HgMg3S2Se2 [P3m1], -2% biaxial strain in the (11-20) plane by HSE06@PBE → computed minimum direct band gap 2.064 eV